At the LAK on r2SCAN geometries level, an O atom (bonded to 2 Ga and 1 Zn; 3.02 Å from the defect) at an O vacancy holding one H (charge -1; as H on metal; the missing O was bonded to 1 Ga and 3 Zn; nearest metals Zn at 2.0 Å, Ga at 2.0 Å, In at 2.1 Å, Zn at 2.8 Å and Ga at 2.9 Å) in InGaZnO₄ (amorphous, quench rate = 3 K/ps) (remark: such values missed their lab check; a learned potential made the glass; metals trap two of the electrons, and in HSE06 such forms are almost never as stable as charge +1) shows a ¹⁷O C_Q of 4.54 MHz.

At the ωB97M-V//ωB97X-D3(BJ) level, the pre-reaction complex for the gas-phase abstraction reaction ReF₆ + H → ReF₅ + HF (triplet spin state) (remark: not checked against measurements; strong spin-orbit coupling is left out) shows an enthalpy relative to the separated reactants at 298 K of 0.4 kJ mol⁻¹.

According to r2SCAN+rVV10, the reaction Ge-O + HF → Ge-F + H-O of one molecule with one Ge-O bond in vitreous GeO₂ (at one 1.76 Å bond picked as typical, with the attacked Ge bonded to O at 1.75, O at 1.76, O at 1.77 and O at 1.77 Å, and the leaving O to 2 Ge at an angle of 126° to the bond) (remark: this method missed its lab check on reaction energies; a learned potential made the glass; the attacked bond doesn't fully break) has a reaction energy ΔE referenced to the isolated molecule and the bare glass, negative if favorable of -0.24 eV.

According to ωB97M(2)//PBE0-D3(BJ), the gas-phase reaction LaH3 → LaH2 + H (remark: not checked against measurements) has a bond dissociation enthalpy (BDE) at 298 K of 285.6 kJ mol⁻¹.

At the optB88-vdW//r2SCAN+rVV10 level, the reaction [C4H12NSi]* + Mo(PhEt)2 → [C4H12NSi]Mo(PhEt)* + PhEt (Mo(PhEt)2 = bis(ethylbenzene)molybdenum) at a full inhibitor layer of bis(dimethylamino)dimethylsilane (bound by SiMe2(NMe2)2 + H* → SiC4H12N* + C2H7N; 2.1 per nm²), less one molecule per cell, on amorphous SiO₂ with 4.1 OH/nm² (simulation cell cross-section 1.45 nm²) (remark: not checked against measurements; one patch of a glass that a learned potential made; the reference layer relaxed to a lower form; the slab has a lower form) shows a ΔE_rxn (separated reactants → adsorbed products) of 0.80 eV and an overall reaction energy, separated reactants to separated products of 1.45 eV.

According to rev-vdW-DF2, Ru(101̄5) with adsorbed CHCNC (remark: this method missed its lab check) has a ΔEf (vs. CH₄(g), NH₃(g), H₂(g)) of 3.78 eV.

According to PBEsol, hexagonal wurtzite Al₀.₆₇Sc₀.₃₃N with 2.08% anion-site As doping (unstressed, disorder represented by a single Al₃₂Sc₁₆N₄₇As quasirandom cell) (remark: not checked against measurements) has a lattice parameter a of 3.287 angstrom and a c lattice parameter of 4.992 angstrom.

According to r2SCAN with semicore states, a Zn atom (bonded to 4 O at 1.99 to 2.03 Å) in a-InZnO (In:Zn = 1:3) (non-defective cell, melt-quench realization 4) (remark: such values missed their lab check; a learned potential made the glass) has a ⁶⁷Zn C_Q of -12.5 MHz.

According to r2SCAN, HfO₂ with the monoclinic P21/c structure, Ca acceptors on 3.12% of the cation sublattice, O-site vacancies (1.56%) providing charge compensation (-3% biaxial strain relative to the polar phase's (001) plane, lowest-energy orientation for this phase, one Hf₃₁CaO₆₃ SQS cell) (remark: not checked against measurements) has a mean static dielectric constant at fixed strain of 16.5, a clamped static out-of-plane κ for the long axis along the film normal and the 2-fold axis in the film plane of 14.5, a tr(ε∞)/3 of 4.54, a smallest eigenvalue of the static εr tensor at zero strain change of 14.0, an intermediate principal component of the static permittivity tensor (clamped) of 17.3 and a largest eigenvalue of the static dielectric tensor at fixed strain of 18.1.

At the HSE06 on r2SCAN geometries level, glide on (101̄0) with slip vector 1/3[1̄21̄0] in boron nitride (P6₃mc, hexagonal) (slip between atomic layers separated by 1.47 Å) (remark: not checked against measurements; the true top may lie between two points) shows an unstable stacking fault energy γ_usf with in-plane relaxation also allowed of 4270 mJ/m².

According to r2SCAN-D4//ωB97X-D3(BJ), the reaction ScCl₃(C₂H₄)(g) + e⁻ → ScCl₂(C₂H₄)⁺(g) + Cl(g) + 2e⁻ (remark: not checked against measurements) has a thermochemical reaction threshold ΔE(0 K) of 11.63 eV.

According to DD-RSH-CAM, Gd on Hf's site in HfO2 (P42/nmc) (remark: this charge state isn't settled) has a d_min(Gd–O), q = +1 of 2.20 angstrom, a distance of the Gd atom from the lattice site, charge +1 of 0.05 angstrom, a d_min(Gd–O), q = -1 of 2.27 angstrom and a distance of the Gd atom from the lattice site, charge -1 of 0.00 angstrom.

At the r2SCAN level, an O atom (bonded to 2 In and 2 Zn; 3.48 Å from the defect) at an O vacancy (charge +2; the missing O was bonded to 1 In, 1 Ga and 2 Zn; nearest metals In at 2.2 Å, Zn at 2.6 Å, Zn at 2.8 Å, Ga at 2.9 Å and Zn at 3.0 Å) in a-In–Ga–Zn–O with cation ratio In:Ga:Zn = 5:1:6 (remark: not checked against measurements; a learned potential made the glass; the structure isn't a minimum in HSE06; without the cell's charged background, about 0.2 eV higher per unit of positive charge; with the core hole its sign may differ) shows an initial-state O 1s core-level shift (CLS) from the mean O binding energy in the defect-free film of -0.01 eV and an initial-state O 1s core-level binding energy shift relative to the same atom in the defect-free structure of 0.04 eV.

According to r2SCAN, Hf,C-codoped wurtzite Al₀.₆₇Sc₀.₃₃N with 2.08% of the cation sites occupied by Hf and 2.08% of the anion sites by C (unstressed, disorder represented by a single Al₃₁Sc₁₆HfCN₄₇ quasirandom cell) (remark: the same calculation in r2SCAN+rVV10 missed its lab check) has an electronic dielectric constant in the basal plane of 5.09 and an optical dielectric constant along the c-axis of 5.36.

According to HSE06, near-interfacial nitrogen vacancy in the Si₂N₂O/Si(001) system (1.4 Å into the amorphous Si2N2O from interface 1, total charge +1, reaction: among the atoms of the N vacancy + H2, a step that breaks N-Si, Si-Si and H-H and forms Si-H and Si-H) (remark: one path at one site in one model; a more direct path may be much lower; not checked against measurements) has an Ea,fwd of 1.04 eV and a reverse barrier of 1.18 eV.

At the r2SCAN+rVV10 with HSE06 band edges level, a substitutional Sn impurity at the P site (SnP) in indium phosphide (remark: this method missed its lab check) shows a most positive stable charge state of 1 e and a lowest value of q among the stable charge states of -1 e.

According to r2SCAN ΔSCF on r2SCAN+rVV10 geometries, a C atom (in C3H9Si; bonded to 3 H and Si; one of 3 alike) of the adsorbed product of the step O-H* + SiMe3(NMe2) → O-SiMe3* + HNMe2 on hydroxylated MgO(111), with 13.1 bridging OH per nm² (coverage 1.09 per nm²) (remark: its lab check passed, but had no case like this; the product may have lower forms) has a C 1s binding energy (referenced to the vacuum level of the adsorbate-free surface, calibrated to one measured line) of 287.95 eV.

According to DD-r2SCAN, a N interstitial (Nᵢ) in silicon (spin magnetic moments of 0 and 1 μB in charge states +1 and 0, respectively) (remark: such barriers missed their lab check, and real ones can be far lower) has a classical barrier to hole trapping by the defect in charge state 0, from configuration-coordinate curves of 0.28 eV and a Marcus-theory energy barrier to hole capture, initial charge 0 of 0.16 eV.

At the a collision-limit estimate on CCSD(T)//PBE0-D3(BJ) level, the gas-phase reaction GaHMe2 → GaHMe + Me (remark: not checked against measurements) shows a log10(k∞,max/s⁻¹) at 200 °C of -17.0, a log10(k∞,max/s⁻¹) at 300 °C of -10.8 and a log10(k∞,max/s⁻¹) at 400 °C of -6.5.

At the harmonic transition-state theory on r2SCAN+rVV10//rev-vdW-DF2 level, the surface reaction Al(CH₂CHCH₂)Cl_ads → AlCl_ads + CH₂CHCH₂_ads at the Al/Ir-terminated (110) surface of IrAl (remark: the same calculation in rev-vdW-DF2 missed its lab check on barriers) shows a decadic logarithm of the forward rate coefficient in s⁻¹ at 200 °C of 9.4, a decadic logarithm of the forward rate coefficient in s⁻¹ at 300 °C of 10.0, a decadic logarithm of the forward rate coefficient in s⁻¹ at 400 °C of 10.4 and a 300 °C reverse rate constant per site at unit coverages, log10(k/s⁻¹) of 5.8.

According to r2SCAN + harmonic transition-state theory, O interstitial migration in ruthenium monosilicide (Pm3̄m, cubic) (remark: not checked against measurements; most of the impurity would be trapped at vacancies, so a measured diffusivity would be lower; reaching this path from the most stable site may cost more) has a log₁₀ D (D in m²/s) at 100 °C of -14.8, a log₁₀ D (D in m²/s) at 400 °C of -11.4, a log₁₀ D (D in m²/s) at 800 °C of -9.8, an effective activation energy of diffusivity, −kB d(ln D)/d(1/T), at 400 °C of 0.57 eV and a log₁₀ of the diffusivity prefactor in m²/s at 400 °C of -7.1.

At the r2SCAN+rVV10 level, the reaction B-O + NH3 → B-NH2 + H-O of one molecule with one B-O bond in Si₃₀B₈O₇₂ model of borosilicate glass with four B for every 15 Si (in the reaction product of one representative 1.36 Å bond between the attacked B, bound to 3 O, and the leaving O, bridging 1 B and 1 Si at 143°) (remark: the glass is a bond-switching model) shows a Bader effective charge of the B being attacked of 2.38 e, a net Bader charge on the departing O of -1.48 e, an AIM charge on the nitrogen atom from the reactant molecule of -1.65 e and an atoms-in-molecules (AIM) net charge of the transferred hydrogen of 0.64 e.

According to optB88-vdW//rev-vdW-DF2, the step in which adsorbed Rh(CH₂CHCH₂)(CO)₂ and adsorbed H react to give adsorbed Rh(CO)₂ and adsorbed CH₃CHCH₂ on Rh(111) (remark: the same calculation in rev-vdW-DF2 missed its lab check; DFT didn't follow the whole path) has an activation barrier from reactants adsorbed at infinite separation of 1.23 eV.

According to RPBE-D3(0) on r2SCAN+rVV10 geometries, a single F atom on a pristine freestanding h-BN monolayer (where the atom lands) has a total spin magnetic moment of 1 μ_B.

At the LAK on r2SCAN geometries level, a Ga atom (bonded to 4 O; 3.64 Å from the defect) at interstitial H (charge -1; as a hydroxyl; nearest metals Ga at 2.6 Å, In at 2.6 Å, Ga at 2.6 Å, In at 2.7 Å and Ga at 3.1 Å) in a-In–Ga–Zn–O with cation ratio In:Ga:Zn = 2:2:1 (remark: such values missed their lab check; a learned potential made the glass; it may ionize in a larger cell; metals trap two of the electrons, and in HSE06 such forms are almost never as stable as charge +1) shows a quadrupole interaction constant C_Q of the ⁷¹Ga nucleus of 8.4 MHz.

According to PBEsol on rescaled r2SCAN geometries, an isolated [100] nanowire with a diameter of 0.77 nm, made of nickel monosilicide (Pnma, orthorhombic) (20 atoms/cell, cell formula Ni₁₀Si₁₀) (remark: this method missed its lab check on elements' work functions; partly reconstructed from the ideal cut) has a WF of 4.55 eV.

At the RPBE level, a perfect crystal of bcc Mo (uniaxial extension normal to (321), 0 K, transverse dimensions held constant, no shearing, minimal periodic cell forbids slip, + = tension) shows a σnn(ε = 18%) of 35.7 GPa, a σnn(ε = 21%) of 37.5 GPa, a σnn(ε = 24%) of 38.7 GPa, a σnn(ε = 27%) of 39.4 GPa, a σnn(ε = 30%) of 39.7 GPa and a σnn(ε = 33%) of 39.8 GPa.

At the ωB97X-D3(BJ) level, the transition state of the gas-phase ligand exchange Ni(CH2CHCH2)Cp + Si2H6 → NiHCp + CH2CHCH2SiH2SiH3 (singlet path) shows a forming Si–C bond length of 2.04 angstrom and a Mayer bond order of the incipient Si···C bond of 0.68.

According to r2SCAN+rVV10, a free-standing (0001) film of 4 cation layers cut from wurtzite (P63mc) AlN (2×2 cell, with 3 × (F⁻ added on the positive face and H⁺ added on the negative face) per 33 Å² cell) (remark: not checked against measurements; rough, as the bare film leaves this phase) has an E_ads per charge pair put on the faces of the bare film by taking up HF (negative if favourable) of -3.408 eV.

At the rev-vdW-DF2 level, CF₂ on unpassivated, bare Cu(100) (0.99 intact molecules per nm²) shows a shortest C-Cu bond length between adsorbate and surface of 2.00 angstrom.

According to B2GP-PLYP-D3(BJ)//ωB97X-D3(BJ), the gas-phase dissociative electron attachment e⁻ + 1-C4H8 → CH2CHCH2CH2⁻ + H (parent molecule: 1-butene) (remark: not checked against measurements) has a thermochemical reaction threshold ΔE(0 K) of 4.16 eV.

At the PBEsol ΔSCF on r2SCAN+rVV10 geometries level, a surface Zr atom (bonded to 6 O; 1.7 Å below the surface's top heavy atom; one of 3 alike) of hydroxylated monoclinic ZrO2(-111), with 4.5 bridging OH per nm² (remark: its lab check passed, but had no case like this; its calibration, in a metal, may not carry over; less sure for a transition metal in a compound) shows a Zr 3d5/2 core ionization energy (vacuum-level reference, calibrated using one measured peak) of 185.60 eV.